Simulation summary

substitution of Si by C at the coincidence interface formed by the Si-terminated (111) surface of CoSi2 and the (0001) surface of Ti, substituting on the most compressed Si site, one solute atom per 0.86 nm², matched at 7:12 surface cells, rotated by 10.9°, Ti strained by -2.2% and -2.2%; r2SCAN (remark: not checked against measurements; an idealized interface, with no sites tried inside the Ti; the partner has distorted; the host has moments that may be an artifact; the interface was relaxed in a higher electronic state); solute binding energy relative to a substitutional site in bulk CoSi2, negative if bound -1.56 eV
gaseous HCl, name: hydrogen chloride; binary-encounter-Bethe (BEB) theory on Hartree-Fock orbitals with an ωB97M-V threshold (remark: not checked against measurements); peak total electron-impact ionisation cross-section 3.73 Å²; peak position of the electron-impact ionization cross section 70 eV
oxygen vacancy near the a-HfO2/a-In3GaZn2O8 interface, 0.1 Å into the amorphous HfO2 from interface 1, total charge +1, reaction: H in the O vacancy → the vacancy + H on a nearby anion; HSE06 + transition-state theory with a kT/h prefactor (remark: one path at one site in one model; not checked against measurements); log10 of the ZPE-corrected forward rate constant in s⁻¹ at 125 °C -3.4; log10 of the ZPE-corrected forward rate constant in s⁻¹ at 400 °C 3.5
hydrogenated amorphous SiC with 42 atomic percent hydrogen (simulated as Si40C44H60), reaction Si-CH3 + HF → Si-F + CH4 of one molecule with one Si-CH3 bond, single typical site, bond length 1.86 Å, first shell of target Si: 4 C, of leaving C: 3 H and 1 Si, angles to the bond at C: 107°, 113°, 114°; PBE0-D3(BJ) on r²SCAN+rVV10 geometries (remark: not checked against measurements; the glass is a bond-switching model); energy of the pre-reaction complex relative to the gas-phase molecule and the bare glass -0.02 eV
S monovacancy near the interface of h-BN-capped monolayer MoS2, 1.5 Å into the monolayer MoS2 from interface 1, total charge 0, reaction: the S vacancy + H2 → 2 H on its cations; HSE06+D3(BJ) (remark: one path at one site in one model; may include a change elsewhere in the stack; a lower spin state wasn't relaxed; not checked against measurements); transition-state energy relative to the isolated neutral site and gas-phase H2 0.52 eV
thermal Mo ALD on Mo(110) with MoBr4 as precursor and AlH3(N(CH3)3) as co-reactant, doses: 10 Pa for 2 s then 100 Pa for 10 s, with 5 s purges; a mean-field microkinetic model on optB88-vdW//rev-vdW-DF2 (worse than guessing on published processes) (remark: this model missed its lab check; some by-products' volatility is assumed; saturation is unsure, as dense layers rebuild the surface; the cycles deposit an excess of the co-reactant's metal, off the film's composition, with solid MoC favoured; the co-reactant alone keeps depositing its own metal); net Mo GPC at 200 °C 18 atoms/nm²
OAc⁻ formation from gaseous Al(OAc)3 by electron-induced ion-pair dissociation, leaving Al(OAc)2⁺; ωB97M-V//ωB97X-D3(BJ) (remark: not checked against measurements); 0 K thermochemical threshold energy 8.24 eV
antipolar orthorhombic (Pbca) Hf0.5Zr0.5O2 with Al on 12.5% of the cation sites and Ta on 12.5% of the cation sites, stress-free, one quasi-random Hf12Zr12Al4Ta4O64 cell; HSE06 on r²SCAN+rVV10 geometries (remark: not checked against measurements); computed band gap (counting any defect levels) 5.02 eV
CH3C(O)NCH on Rh(111); RPBE//rev-vdW-DF2 (remark: the same calculation in rev-vdW-DF2 missed its lab check; some starts fell apart, so it may be short-lived); energy of formation from CH4(g), NH3(g), H2O(g) and H2(g) 4.79 eV
reaction Cu(hfac)2* → Cu(hfac)* + hfac* on Al-terminated θ-CuAl2(001) precovered with 1.1 hfac per nm², 1.83 nm² cell, hfac: hexafluoroacetylacetonate; rev-vdW-DF2 (remark: this method missed its lab check on clean surfaces' barriers; the layer rearranges into a higher form than its reference, and a lower one may exist; only an estimate, as no saddle converged); transition-state energy referenced to the vapor-phase reactant -5.60 eV; coverage-induced shift of the transition-state energy from its clean-surface value, both relative to the gas phase 0.20 eV
methyl-terminated amorphous SiO2 with residual OH (2.8 Si-CH3 and 1.4 OH per nm²), a model of SiOCH, reaction phenol → OPh* + H* (by O-H scission, opening one of the surface's Si-O bonds), cell footprint 1.45 nm², gas pressure set to 10 Pa; transition-state theory on HSE06-D3(BJ)//r²SCAN+rVV10 (remark: r2SCAN+rVV10 missed its lab check on sticking probabilities; one patch of a glass that a learned potential made; the product can fall back, so it assumes a further step that takes 1 s; the slab may have a lower form); log10 of the site-normalised net rate (s⁻¹) at 150 °C, parallel reactions not considered -3.9; log10 of the site-normalised net rate (s⁻¹) at 250 °C, parallel reactions not considered -5.6; log10 of the site-normalised net rate (s⁻¹) at 350 °C, parallel reactions not considered -6.8; log10 of the site-normalised net rate (s⁻¹) at 450 °C, parallel reactions not considered -7.8
bare, unpassivated (001) surface of the C54 polymorph of TiSi2, surface Ti atom (bonded to 8 Si, and to F of the adsorbate; 0.1 Å above the adsorbate-free surface's top heavy atom; one of 2 alike) beside reacted F2 (split into 2 × F (on Ti)), coverage = 0.64/nm2; r²SCAN ΔSCF on r²SCAN+rVV10 geometries (remark: its lab check passed, but had no case like this; the thin slab distorts; the surface is metastable, as it has a lower form; its calibration, in a metal, may not carry over; other products may be lower); binding energy Eb of the titanium 2p3/2 level with respect to the Fermi energy after calibration to one experimental line 454.52 eV
fluorite NiSi2(110) with a flat, clean surface, single primitive cell in the surface plane, no lateral supercell; LAK + Boltzmann transport (remark: the same calculation in r2SCAN missed its lab check on pure metals); degree of diffuse electron scattering, 1 - p (0 when purely specular) 0.251; thickness-normalized surface resistivity contribution, Δρ·t per surface, thick film, current-direction average 6.75 μΩ cm nm; (ρ − ρ_bulk)·d per surface of a thick film, current parallel to [1-10] 10.84 μΩ cm nm; (ρ − ρ_bulk)·d per surface of a thick film, current parallel to [001] 2.64 μΩ cm nm; surface diffuseness 1 − p of the unrelaxed structure (0 = fully specular) 0.198; thickness-normalized surface resistivity contribution, Δρ·t per surface, thick film, hypothetical perfectly diffuse surface 26.92 μΩ cm nm
the reaction cyclo[C(CHC)CHCHCHCH]* → CHCHCHC(CH)CHC* on Ru(0001); RPBE//rev-vdW-DF2; activation energy from the adsorbed reactant 1.00 eV
amorphous phase of InGaZnO4 (3 K/ps quench), In atom (neighbours O at 2.00, 2.05 and 2.27 Å; H at 1.81 Å; nearest metal Zn at 3.25 Å; 1.81 Å from the defect) at an O vacancy holding two H (charge 0; as two H on metals; the missing O was bonded to 2 In and 1 Zn; nearest metals In at 2.0 Å, In at 2.1 Å, Zn at 2.2 Å, Ga at 2.9 Å and Zn at 3.3 Å); HSE06 ΔSCF on r²SCAN geometries (remark: not checked against measurements; a learned potential made the glass); In 3d core-level shift (CLS) from the mean In binding energy in the pristine film 0.51 eV
adlayer of N(CH3)3 on Al-terminated D023-ZrAl3(110), A = 1.47 nm²; RPBE//rev-vdW-DF2 (remark: not checked against measurements); average adsorption energy per adsorbate at a coverage of 0.7 nm⁻² (negative if bound) -0.39 eV; average adsorption energy per adsorbate at a coverage of 1.4 nm⁻² (negative if bound) -0.32 eV; average adsorption energy per adsorbate at a coverage of 2.0 nm⁻² (negative if bound) -0.15 eV; average adsorption energy per adsorbate at a coverage of 2.7 nm⁻² (negative if bound) -0.05 eV
oxygen vacancy near the a-SiO2/a-InGaZnO4 interface, 6.4 Å into the amorphous InGaZnO4 from interface 1, total charge 0, reaction: the O vacancy + H2 → 2 H on its cations; r²SCAN+rVV10 (remark: one path at one site in one model; may include a change elsewhere in the stack; the reactants have a lower arrangement; not checked against measurements); ΔE‡ (forward) 0.07 eV; reaction energy, ΔE -1.19 eV
bare Si(100) in the p(2×2) buckled-dimer reconstruction, I atom (bonded to Hf; one of 2 alike) of intact adsorbed HfI4, coverage = 0.85/nm2; HSE06 ΔSCF on r²SCAN+rVV10 geometries (remark: not checked against measurements); I 3d5/2 core-level shift with respect to Hf-bound I in gaseous HfI4 -2.36 eV
gas-phase reaction Mo(EtCp)2H2 → Mo(EtCp)H2 + EtCp; PBE0-D3(BJ); shortest Mo-C distance to the leaving ligand in the reactant 2.226 angstrom; upper end of the range of Mo–C distances to the leaving ligand in the optimized reactant structure 2.336 angstrom; total Wiberg-Mayer bond order to the dissociating ligand 1.71; net Bader charge on the leaving group in the reactant -0.38 e; bond snapping energy (electronic, unrelaxed fragments) 592 kJ mol⁻¹
gas-phase dissociative electron attachment e⁻ + MoPhF5 → MoPhF4⁻ + F; PBE0-D3(BJ)//ωB97X-D3(BJ) (remark: not checked against measurements); 0 K thermochemical threshold energy 0.15 eV
C on S's site in free-standing monolayer GeS (puckered); HSE06 (remark: a charge is only barely stable); stable charge state at midgap Fermi level 0.00 e; highest accessible stable charge state q 1 e; stable charge state, min. -1 e
reaction GeH(GeH3)F-GeH3 + HF2⁻ (Ge-Ge cleavage, aqueous, Ge cluster model), plus 3 explicit H2O, etchant conc. 1 M, proceeding associatively; B3LYP-D4/C-PCM (remark: this method missed its lab check; ωB97M-V's barriers for Ge and SiGe are far above those from measured etch rates); Gibbs free energy increase at 25 °C between the two points that define the ωB97M-V barrier 149.6 kJ mol⁻¹
3C-SiC, Pd dopant on a C site (Pd_C), defect charge +2, concentration 1e20 cm⁻³, carrier-phonon scattering not included; r²SCAN + T-matrix and Boltzmann transport (remark: this method missed its lab check on dopants that give free carriers; the defect's scattering is probably a little low; may not be converged in the phonon mesh); loss of lattice thermal conductivity (LTC) at 300 K 60 %; extra thermal resistivity at T = 300 K 3.0 m K/kW
the product complex of the gas-phase reaction CoCp(CO)2 + SiCl(OSiH3)3 → CoCl(CO)2 + Si(OSiH3)3(cyclo[CHCHCHCHCH]), singlet; second reactant: a molecular model of a chloride; surface modeled: silica; ωB97X-D3(BJ); scissile Co–C bond distance 2.01 angstrom; Mayer bond index of the Co-C bond that the reaction cleaves 2.52; scissile Si–Cl bond distance 3.12 angstrom; Mayer bond index of the Si-Cl bond that the reaction cleaves 0.10; Co-Cl bond distance (bond that forms during the reaction) 2.27 angstrom; Mayer bond order (MBO) of the Co–Cl bond created during the reaction 0.72
amorphous In-Ga oxide (In:Ga = 3:1), Ga atom (bonded to 4 O at 1.78 to 1.88 Å), defect-free, quenched sample 3; r²SCAN with semicore states (remark: such values missed their lab check; a learned potential made the glass; the sign means little, as η is near 1); C_Q(⁷¹Ga) 19.9 MHz
rutile-type TiO2–SiO2 superlattice with (110) interfaces, 2 and 1 cation planes in turn, stress-free, space group Cmcm, the ideal rutile cell's axes a ≤ b; PBEsol on r²SCAN+rVV10 geometries (remark: not checked against measurements; functionals give different space groups; one mode may be slightly unstable); mean Z*aa(O) -2.62 e; average Z*bb(O) -2.62 e; mean oxygen Born dynamical charge along c -3.26 e
Si substituting for Mo at the coincidence interface of tetragonal MoSi2(110) with Ru(0001), 1.24 nm² per antisite atom, 7:19 coincidence of surface unit cells, 4.2° in-plane rotation, strain in Ru of 1.6% and 1.3%; r2SCAN (remark: this method missed its lab check; an idealized interface, with no sites tried inside the Ru; a lower structure may exist; a lower, rearranged form isn't counted; the conductor would break within itself first); ΔW_sep (Rice–Wang) per antisite atom, antisite left on the Ru fracture surface, <0 embrittling -1.21 eV; change in the work of separation per area (antisite atom on the Ru fracture surface) -0.16 J/m²
dissociation of adsorbed CFO into adsorbed CO and F on Co(0001); RPBE//rev-vdW-DF2 (remark: not checked against measurements); energy of reaction with all species adsorbed separately -1.25 eV
gaseous ZrCl2Br2, name: dibromodichlorozirconium; ωB97M-V without VV10//ωB97X-D3(BJ) (remark: not checked against measurements); static isotropic electronic polarizability α_iso 16.6 Å³
gas-phase dissociative ionization e⁻ + Zr(NMe2)(OH) → Zr(NMe2) + OH⁺ + 2 e⁻; r²SCAN-D4//ωB97X-D3(BJ) (remark: not checked against measurements; a ground state's spin is unsure); 0 K thermochemical threshold energy 18.49 eV
an adlayer of SiF on Si-terminated IrSi(011) (axes b < a < c), 1.57 nm² cell; rev-vdW-DF2 (remark: not checked against measurements); average formation energy ΔE_form per adsorbed species at 10.2 adsorbates/nm², with gaseous HF, SiH4 and H2 as references -1.70 eV
trigonal Ta2N (P-3m1, #164), randomly distributed O_N substitutional defects, 18% of N sites, equivalent to 6.1 per 100 total lattice sites; r²SCAN on PBEsol geometries (remark: a cell changed shape, which a film might not allow); g(EF), electronic density of states per atom at the Fermi level 0.45 states/(eV atom)